monoclinic hafnium oxide (P21/c, no. 14), (Si_Hf + Ta_Hf) complex, charge state +1, C1 symmetry by HSE06 at r²SCAN's lattice → mean Si–O distance (defect Si to 3 O neighbours) 1.661 Å
InGaZnO4 (IGZO) (P2/m, no. 10), (N_O + Si_Ga) complex, Ga and Zn arranged in rows, defect of C1 symmetry in the 0 charge state by r²SCAN → mean Si–O distance (defect Si to 3 O neighbours) 1.677 Å, length of the defect's N-Si bond 1.702 Å, net integrated spin magnetization 0 μ_B